HSE06@PBE predicts that CsP2BiSe6 (space group P21, #4) has a theoretical band-gap energy of 2.75 eV.
revPBE gives MgMnTe2 (space group P-4m2, #115) (remark: not the ground state) a theoretical band-gap energy of 1.16 eV.
GGA-PBE predicts that rhombohedral LaFeO3 (space group R-3c) (no spin) has a theoretical band-gap energy of 0.00 eV.
HSE06@PBE predicts that Cd2PI (space group P3m1, #156) has a theoretical band-gap energy of 0.81 eV.
r²SCAN predicts that Co4NiSi10 (space group Immm, #71) has a theoretical band-gap energy of 0.00 eV.
HSE gives ordered KCl0.2Br0.8 (space group I4/mmm, #139) a theoretical band-gap energy of 5.55 eV.
PBEsol+SOC predicts that GeSi5 (space group P3m1) has a theoretical band-gap energy of 0.42 eV.
HSE06@PBE gives Na2TaNbO6 (space group R-3, #148) a theoretical band-gap energy of 4.10 eV.